Relaxed structures from a DFT study of interstitial Be at the 90° Shockley partial in Si (Fd-3m)

They can include metastable forms and reference structures, such as a clean host or a free molecule. Learned potentials proposed many of the starting structures, and made any amorphous part.

The defect in the dipole's cell (BeSi576), relaxed in r2SCAN:
577
Lattice="18.8433 -18.9121 -0.0004 21.0148 18.9121 -0.0003 0 0 15.3992" pbc="T T T"
Si 16.456 -12.991 0.04
Si 23.084 -12.992 0.042
Si 18.671 -12.203 0.035
Si 25.256 -12.158 0.037
Si 11.928 -9.854 0.028
Si 7.477 -6.661 0.048
Si 9.707 -5.792 0.043
Si 30.715 5.787 0.044
Si 32.946 6.658 0.043
Si 26.254 9.057 0.003
Si 28.496 9.85 0.03
Si 15.165 12.176 0.026
Si 21.755 12.212 0.032
Si 17.339 13.005 0.035
Si 23.97 12.998 0.043
Si 21.011 -16.152 0.092
Si 16.555 -15.35 0.078
Si 9.697 -3.375 0.064
Si 31.764 -2.875 0.131
Si 5.069 -2.75 0.101
Si 35.357 2.758 0.088
Si 8.65 2.898 0.127
Si 30.721 3.371 0.063
Si 4.343 3.568 0.096
Si 17.242 15.356 0.09
Si 23.872 15.358 0.082
Si 19.419 16.164 0.086
Si 4.745 -0.393 0.248
Si 37.943 -0.391 0.157
Si 2.488 0.403 0.171
Si 35.68 0.401 0.206
Si 31.311 -0.598 0.518
Si 9.097 0.62 0.527
Si 11.363 0.63 1.422
Si 29.054 -0.607 1.473
Si 15.738 -0.396 1.697
Si 24.66 0.406 1.741
Si 26.428 -3.582 1.826
Si 13.147 -3.475 1.824
Si 19.896 -3.541 1.838
Si 28.641 -2.891 1.811
Si 15.446 -2.742 1.822
Si 22.131 -2.735 1.837
Si 22.401 -0.384 1.782
Si 17.998 0.396 1.766
Si 18.281 2.745 1.821
Si 24.967 2.751 1.838
Si 11.777 2.912 1.784
Si 27.269 3.483 1.847
Si 13.99 3.598 1.805
Si 20.517 3.552 1.838
Si 14.052 5.937 1.846
Si 15.294 -9.84 1.926
Si 21.947 -9.843 1.919
Si 28.52 -9.795 1.87
Si 17.525 -9.055 1.917
Si 24.142 -9.035 1.911
Si 30.736 -6.782 1.869
Si 17.558 -6.692 1.877
Si 24.162 -6.692 1.875
Si 13.084 -5.856 1.878
Si 19.79 -5.9 1.873
Si 26.367 -5.921 1.856
Si 20.629 5.911 1.871
Si 27.335 5.862 1.89
Si 16.259 6.704 1.864
Si 22.862 6.702 1.883
Si 9.687 6.801 1.863
Si 16.282 9.047 1.9
Si 22.898 9.064 1.918
Si 11.903 9.814 1.87
Si 25.13 9.848 1.931
Si 18.478 9.855 1.914
Si 17.7 -16.141 2.008
Si 19.897 -15.348 2.008
Si 13.093 -13.018 1.972
Si 19.789 -12.993 1.965
Si 15.32 -12.21 1.96
Si 21.986 -12.197 1.961
Si 10.814 -9.029 1.955
Si 10.827 -6.624 1.957
Si 32.915 -5.975 1.959
Si 6.321 -5.89 1.977
Si 32.858 -3.644 2.035
Si 6.247 -3.517 2.013
Si 34.99 -2.755 2.022
Si 8.468 -2.651 2.025
Si 31.962 2.653 2.019
Si 5.443 2.769 2.03
Si 34.181 3.523 2.003
Si 7.57 3.663 2.038
Si 7.509 5.994 1.968
Si 29.596 6.623 1.96
Si 29.61 9.028 1.958
Si 18.443 12.21 1.953
Si 25.108 12.218 1.963
Si 20.641 13.004 1.962
Si 20.54 15.359 2.002
Si 22.737 16.152 2.013
Si 1.422 -0.399 2.088
Si 39.03 0.412 2.07
Si 34.635 -0.407 2.164
Si 5.818 0.422 2.194
Si 8.094 -0.312 2.383
Si 32.355 0.317 2.368
Si 12.371 -0.305 3.419
Si 28.065 0.306 3.491
Si 25.762 -0.393 3.633
Si 14.663 0.406 3.595
Si 25.431 -2.735 3.749
Si 12.023 -2.647 3.74
Si 19.077 -0.398 3.698
Si 21.332 0.41 3.71
Si 14.995 2.75 3.722
Si 17.217 3.54 3.748
Si 10.774 3.76 3.735
Si 18.641 -9.84 3.846
Si 25.227 -9.82 3.841
Si 14.169 -9.049 3.847
Si 20.855 -9.046 3.839
Si 27.423 -9.043 3.798
Si 14.197 -6.669 3.807
Si 20.885 -6.688 3.802
Si 27.424 -6.723 3.784
Si 29.642 -6.041 3.783
Si 16.451 -5.902 3.797
Si 23.099 -5.883 3.796
Si 29.648 -3.735 3.76
Si 16.549 -3.539 3.754
Si 23.206 -3.526 3.763
Si 18.809 -2.75 3.758
Si 28.399 2.654 3.761
Si 21.605 2.761 3.759
Si 23.867 3.549 3.767
Si 17.323 5.897 3.785
Si 23.969 5.912 3.804
Si 10.779 6.065 3.776
Si 12.997 6.744 3.775
Si 19.537 6.701 3.799
Si 26.224 6.676 3.818
Si 13.001 9.065 3.797
Si 19.571 9.06 3.835
Si 15.201 9.831 3.83
Si 21.787 9.852 3.847
Si 21.017 -16.15 3.939
Si 16.565 -15.345 3.926
Si 16.462 -12.986 3.889
Si 23.087 -12.989 3.892
Si 18.676 -12.199 3.884
Si 25.259 -12.154 3.887
Si 11.93 -9.851 3.878
Si 7.475 -6.658 3.898
Si 9.705 -5.79 3.894
Si 9.695 -3.374 3.915
Si 35.371 2.761 3.932
Si 30.733 3.372 3.913
Si 4.348 3.571 3.945
Si 30.721 5.789 3.895
Si 32.951 6.662 3.893
Si 26.254 9.056 3.853
Si 28.494 9.855 3.881
Si 15.177 12.163 3.868
Si 21.757 12.211 3.881
Si 17.347 13.004 3.883
Si 23.973 12.998 3.893
Si 17.254 15.356 3.931
Si 23.875 15.357 3.932
Si 19.431 16.163 3.934
Si 31.778 -2.876 3.969
Si 5.072 -2.75 3.951
Si 37.978 -0.389 4.002
Si 2.508 0.407 4.012
Si 35.73 0.41 4.047
Si 8.648 2.898 3.977
Si 4.756 -0.392 4.093
Si 31.359 -0.592 4.38
Si 9.091 0.62 4.378
Si 11.358 0.629 5.274
Si 29.103 -0.594 5.366
Si 15.738 -0.396 5.544
Si 22.42 -0.383 5.627
Si 17.998 0.396 5.612
Si 24.689 0.403 5.584
Si 11.775 2.911 5.634
Si 28.52 -9.792 5.72
Si 30.734 -6.776 5.719
Si 17.56 -6.69 5.727
Si 24.168 -6.686 5.725
Si 13.084 -5.856 5.728
Si 19.792 -5.898 5.722
Si 26.374 -5.913 5.706
Si 26.448 -3.574 5.683
Si 13.146 -3.475 5.673
Si 19.901 -3.539 5.685
Si 28.667 -2.878 5.671
Si 15.446 -2.742 5.672
Si 22.137 -2.732 5.682
Si 18.282 2.746 5.67
Si 24.973 2.75 5.685
Si 27.274 3.48 5.692
Si 13.989 3.598 5.654
Si 20.518 3.552 5.686
Si 14.052 5.937 5.694
Si 20.629 5.911 5.721
Si 27.338 5.86 5.738
Si 16.259 6.702 5.715
Si 22.862 6.701 5.732
Si 9.687 6.803 5.713
Si 11.902 9.818 5.721
Si 13.098 -13.016 5.82
Si 19.794 -12.989 5.814
Si 15.324 -12.208 5.809
Si 21.99 -12.193 5.81
Si 15.296 -9.838 5.775
Si 21.951 -9.839 5.769
Si 17.528 -9.053 5.766
Si 10.814 -9.029 5.805
Si 24.146 -9.031 5.761
Si 10.827 -6.624 5.808
Si 32.922 -5.994 5.793
Si 6.319 -5.888 5.829
Si 32.887 -3.669 5.849
Si 34.192 3.526 5.847
Si 7.509 5.995 5.818
Si 29.596 6.625 5.806
Si 16.284 9.045 5.751
Si 29.61 9.03 5.806
Si 22.898 9.064 5.768
Si 25.13 9.847 5.781
Si 18.479 9.855 5.765
Si 18.449 12.209 5.8
Si 25.107 12.218 5.815
Si 20.646 13.003 5.812
Si 17.712 -16.137 5.854
Si 19.906 -15.344 5.857
Si 6.246 -3.515 5.866
Si 8.467 -2.65 5.876
Si 35.001 -2.747 5.859
Si 1.452 -0.396 5.928
Si 39.078 0.42 5.902
Si 31.974 2.656 5.871
Si 5.442 2.77 5.882
Si 7.569 3.663 5.889
Si 20.542 15.358 5.853
Si 22.74 16.153 5.864
Si 34.681 -0.395 5.997
Si 5.81 0.422 6.051
Si 8.089 -0.312 6.237
Si 32.421 0.326 6.217
Si 12.371 -0.305 7.269
Si 28.065 0.307 7.373
Si 14.664 0.406 7.443
Si 19.076 -0.399 7.541
Si 25.763 -0.389 7.496
Si 21.33 0.409 7.549
Si 27.425 -9.039 7.648
Si 27.426 -6.716 7.636
Si 29.646 -6.03 7.636
Si 16.45 -5.903 7.646
Si 23.1 -5.881 7.645
Si 29.647 -3.718 7.641
Si 16.549 -3.54 7.602
Si 23.205 -3.524 7.611
Si 18.81 -2.75 7.604
Si 25.428 -2.732 7.597
Si 12.023 -2.647 7.59
Si 14.995 2.75 7.571
Si 28.389 2.655 7.615
Si 21.605 2.76 7.606
Si 17.217 3.54 7.597
Si 23.868 3.547 7.614
Si 10.774 3.76 7.585
Si 17.323 5.897 7.637
Si 10.78 6.065 7.625
Si 12.998 6.743 7.624
Si 19.538 6.701 7.649
Si 13.001 9.064 7.644
Si 16.467 -12.983 7.738
Si 23.087 -12.988 7.742
Si 18.68 -12.196 7.734
Si 25.259 -12.153 7.737
Si 11.93 -9.854 7.728
Si 18.642 -9.838 7.696
Si 25.229 -9.818 7.691
Si 14.169 -9.051 7.696
Si 20.856 -9.044 7.689
Si 7.475 -6.659 7.749
Si 14.197 -6.67 7.657
Si 20.886 -6.686 7.651
Si 9.706 -5.791 7.744
Si 30.722 3.378 7.749
Si 30.719 5.794 7.741
Si 23.969 5.91 7.652
Si 26.225 6.674 7.666
Si 32.951 6.658 7.741
Si 19.572 9.059 7.686
Si 26.255 9.055 7.702
Si 15.202 9.827 7.682
Si 21.787 9.852 7.697
Si 28.495 9.853 7.731
Si 15.185 12.161 7.706
Si 21.756 12.212 7.734
Si 17.354 13.002 7.733
Si 23.971 12.999 7.745
Si 21.013 -16.149 7.793
Si 16.577 -15.34 7.774
Si 9.695 -3.374 7.765
Si 31.81 -2.902 7.781
Si 5.07 -2.748 7.804
Si 38.035 -0.381 7.83
Si 35.818 0.432 7.84
Si 35.386 2.771 7.773
Si 8.648 2.898 7.827
Si 4.346 3.571 7.797
Si 17.248 15.355 7.766
Si 23.873 15.359 7.785
Si 19.43 16.166 7.784
Si 2.492 0.405 7.878
Si 4.746 -0.391 7.953
Si 31.264 -0.576 8.114
Si 9.092 0.62 8.229
Si 11.36 0.629 9.123
Be 33.003 -1.538 9.165
Si 29.064 -0.552 9.296
Si 15.74 -0.396 9.393
Si 24.656 0.404 9.428
Si 26.435 -3.569 9.533
Si 13.147 -3.475 9.523
Si 19.896 -3.542 9.533
Si 28.648 -2.853 9.537
Si 15.447 -2.742 9.521
Si 22.131 -2.734 9.53
Si 22.398 -0.384 9.472
Si 18.001 0.395 9.459
Si 18.283 2.745 9.519
Si 24.966 2.749 9.536
Si 11.776 2.911 9.484
Si 27.267 3.482 9.545
Si 13.99 3.598 9.504
Si 20.519 3.551 9.534
Si 14.053 5.937 9.544
Si 15.292 -9.845 9.625
Si 21.949 -9.841 9.619
Si 28.52 -9.793 9.569
Si 17.524 -9.058 9.615
Si 24.144 -9.031 9.611
Si 30.724 -6.781 9.571
Si 17.556 -6.694 9.576
Si 24.165 -6.686 9.575
Si 32.924 -6.028 9.642
Si 13.084 -5.857 9.577
Si 19.789 -5.901 9.571
Si 26.371 -5.91 9.558
Si 20.629 5.91 9.57
Si 27.335 5.861 9.588
Si 16.259 6.704 9.566
Si 22.863 6.7 9.581
Si 9.688 6.802 9.562
Si 16.283 9.048 9.605
Si 22.898 9.063 9.618
Si 11.906 9.812 9.57
Si 25.13 9.847 9.63
Si 18.478 9.856 9.616
Si 17.703 -16.138 9.711
Si 19.899 -15.347 9.71
Si 13.09 -13.033 9.668
Si 19.791 -12.991 9.666
Si 15.318 -12.218 9.658
Si 21.988 -12.195 9.661
Si 10.814 -9.031 9.654
Si 10.827 -6.625 9.657
Si 6.32 -5.889 9.679
Si 6.247 -3.516 9.716
Si 8.467 -2.65 9.726
Si 35.014 -2.749 9.708
Si 31.954 2.653 9.696
Si 5.442 2.77 9.733
Si 34.188 3.5 9.69
Si 7.57 3.663 9.739
Si 7.51 5.995 9.668
Si 29.595 6.621 9.657
Si 29.61 9.027 9.656
Si 18.444 12.211 9.656
Si 25.107 12.217 9.664
Si 20.642 13.005 9.664
Si 20.534 15.36 9.706
Si 22.733 16.154 9.717
Si 32.846 -3.703 9.807
Si 1.423 -0.397 9.799
Si 34.746 -0.338 9.759
Si 39.034 0.416 9.786
Si 5.812 0.422 9.903
Si 8.09 -0.312 10.088
Si 32.258 0.311 10.104
Si 12.374 -0.305 11.118
Si 27.951 0.328 11.221
Si 14.666 0.405 11.293
Si 12.025 -2.647 11.439
Si 19.073 -0.4 11.393
Si 25.687 -0.391 11.355
Si 21.324 0.409 11.402
Si 14.996 2.75 11.42
Si 17.218 3.539 11.447
Si 10.774 3.76 11.434
Si 18.636 -9.845 11.545
Si 25.223 -9.825 11.54
Si 14.167 -9.054 11.545
Si 20.85 -9.05 11.538
Si 27.419 -9.049 11.497
Si 14.196 -6.672 11.506
Si 20.879 -6.692 11.501
Si 27.416 -6.731 11.484
Si 29.633 -6.053 11.492
Si 16.449 -5.905 11.496
Si 23.092 -5.888 11.495
Si 29.617 -3.751 11.47
Si 16.548 -3.541 11.452
Si 23.191 -3.532 11.461
Si 18.809 -2.752 11.454
Si 25.409 -2.739 11.45
Si 28.37 2.657 11.473
Si 21.603 2.76 11.457
Si 23.864 3.548 11.464
Si 17.324 5.896 11.487
Si 23.968 5.911 11.503
Si 10.78 6.065 11.475
Si 12.998 6.742 11.474
Si 19.538 6.7 11.499
Si 26.223 6.676 11.517
Si 13 9.062 11.497
Si 19.571 9.059 11.536
Si 15.197 9.836 11.533
Si 21.786 9.851 11.547
Si 21.011 -16.151 11.644
Si 16.555 -15.352 11.628
Si 16.455 -12.993 11.59
Si 23.084 -12.992 11.592
Si 18.671 -12.205 11.584
Si 25.256 -12.158 11.587
Si 11.929 -9.86 11.576
Si 7.476 -6.66 11.598
Si 9.706 -5.791 11.594
Si 9.697 -3.374 11.615
Si 35.355 2.758 11.638
Si 30.714 3.349 11.608
Si 4.344 3.568 11.647
Si 30.717 5.774 11.587
Si 32.947 6.65 11.589
Si 26.254 9.056 11.552
Si 28.495 9.853 11.58
Si 15.169 12.172 11.587
Si 21.755 12.211 11.584
Si 17.341 13.006 11.584
Si 23.971 12.998 11.594
Si 23.872 15.358 11.634
Si 19.413 16.165 11.634
Si 31.731 -2.869 11.7
Si 5.069 -2.749 11.653
Si 37.935 -0.39 11.703
Si 2.491 0.404 11.731
Si 8.649 2.898 11.677
Si 17.232 15.36 11.658
Si 4.747 -0.393 11.803
Si 35.664 0.396 11.772
Si 31.19 -0.592 12.054
Si 9.094 0.62 12.078
Si 11.362 0.629 12.973
Si 28.976 -0.604 13.069
Si 15.741 -0.396 13.244
Si 22.381 -0.383 13.333
Si 18.001 0.395 13.312
Si 24.629 0.411 13.294
Si 11.777 2.912 13.333
Si 28.518 -9.796 13.42
Si 30.731 -6.788 13.422
Si 17.556 -6.694 13.426
Si 24.154 -6.699 13.425
Si 13.084 -5.858 13.427
Si 19.788 -5.902 13.421
Si 26.357 -5.932 13.408
Si 26.407 -3.598 13.383
Si 13.148 -3.476 13.373
Si 19.893 -3.543 13.385
Si 28.612 -2.898 13.371
Si 15.447 -2.743 13.371
Si 22.126 -2.735 13.383
Si 18.283 2.744 13.369
Si 24.958 2.753 13.39
Si 27.259 3.489 13.399
Si 13.991 3.597 13.354
Si 20.518 3.55 13.386
Si 14.053 5.936 13.395
Si 20.629 5.91 13.42
Si 27.332 5.865 13.441
Si 16.258 6.706 13.415
Si 22.862 6.701 13.432
Si 9.686 6.8 13.412
Si 11.901 9.809 13.421
Si 13.088 -13.025 13.522
Si 19.786 -12.996 13.515
Si 15.315 -12.215 13.51
Si 21.983 -12.201 13.511
Si 15.292 -9.843 13.475
Si 21.943 -9.847 13.469
Si 17.523 -9.058 13.466
Si 10.814 -9.033 13.503
Si 24.137 -9.041 13.461
Si 10.827 -6.626 13.506
Si 32.905 -5.97 13.509
Si 6.32 -5.889 13.528
Si 7.508 5.993 13.518
Si 29.596 6.616 13.504
Si 29.611 9.023 13.504
Si 16.281 9.051 13.455
Si 22.898 9.063 13.468
Si 25.13 9.847 13.48
Si 18.477 9.856 13.464
Si 18.44 12.211 13.506
Si 25.108 12.217 13.514
Si 20.639 13.005 13.512
Si 17.695 -16.143 13.56
Si 19.893 -15.351 13.559
Si 32.843 -3.638 13.589
Si 6.248 -3.517 13.564
Si 34.972 -2.753 13.583
Si 8.468 -2.651 13.575
Si 1.41 -0.4 13.64
Si 39.012 0.408 13.626
Si 31.948 2.646 13.569
Si 5.442 2.768 13.582
Si 34.172 3.515 13.552
Si 7.57 3.662 13.589
Si 20.53 15.36 13.554
Si 22.73 16.152 13.563
Si 34.578 -0.413 13.713
Si 5.814 0.422 13.751
Si 8.092 -0.312 13.937
Si 32.288 0.301 13.897
Si 12.375 -0.305 14.968
Si 27.989 0.319 15.041
Si 14.667 0.405 15.144
Si 19.069 -0.399 15.249
Si 25.711 -0.393 15.191
Si 27.42 -9.049 15.348
Si 27.419 -6.73 15.334
Si 29.637 -6.048 15.335
Si 16.45 -5.904 15.346
Si 23.092 -5.888 15.346
Si 29.638 -3.744 15.308
Si 16.548 -3.541 15.304
Si 23.19 -3.531 15.313
Si 18.809 -2.752 15.307
Si 25.407 -2.74 15.298
Si 12.025 -2.648 15.289
Si 21.319 0.41 15.263
Si 14.996 2.75 15.271
Si 28.382 2.657 15.313
Si 21.601 2.761 15.31
Si 17.218 3.539 15.297
Si 23.862 3.55 15.319
Si 10.775 3.76 15.284
Si 17.323 5.896 15.335
Si 10.78 6.065 15.325
Si 12.999 6.742 15.324
Si 19.537 6.7 15.348
Si 13.001 9.062 15.347
Si 18.636 -9.843 15.396
Si 25.224 -9.824 15.39
Si 14.167 -9.052 15.396
Si 20.851 -9.05 15.389
Si 14.196 -6.67 15.357
Si 20.879 -6.692 15.351
Si 23.967 5.912 15.355
Si 26.222 6.678 15.369
Si 19.571 9.059 15.385
Si 15.196 9.841 15.382
Si 21.786 9.852 15.396
